- orthorhombic GeSi7W4 (space group Amm2), neutral tungsten vacancy defect (next to 3 Ge and 7 Si), supercell of 36 atoms: GGA-PBEsol density of states within about 0.4 eV of the Fermi level 0.143 states/eV per atom
- trigonal CrFeS2 (space group P-3m1): LDA density of states within about 0.4 eV of the Fermi level 1.106 states/eV per atom, largest spin moment on one atom 2.843 μB
- monoclinic AgFe3Ni2Pt6 (space group C2/m): GGA-PBE density of states within about 0.4 eV of the Fermi level 0.911 states/eV per atom, spin polarisation near the Fermi level -51.15 %, largest spin moment on one atom 3.213 μB, energy of mixing from FePt2Ni and FePt2Ag in the P4/mmm structure 13.38 meV/atom
- Co3Ge2Se2 (space group R-3m): WC density of states within about 0.4 eV of the Fermi level 0.803 states/eV per atom
- trigonal HfN3Zr2 (space group P-3m1): GGA-PBE density of states within about 0.4 eV of the Fermi level 0.309 states/eV per atom
- trigonal AsPd2 (space group P31m), substitutional phosphorus on the arsenic site (site 1 of 2), site fraction 1/9: r2SCAN+rVV10 density of states within about 0.4 eV of the Fermi level 0.502 states/eV per atom
- triclinic Ge5Si5Sn4 (space group P1), neutral tin antisite on the germanium site (site 3 of 5), supercell of 28 atoms: r²SCAN density of states within about 0.4 eV of the Fermi level 0.024 states/eV per atom
- orthorhombic CoNiPt2 (space group Cmmm): AM05 density of states within about 0.4 eV of the Fermi level 1.319 states/eV per atom, spin polarisation near the Fermi level -46.20 %, largest spin moment on one atom 1.875 μB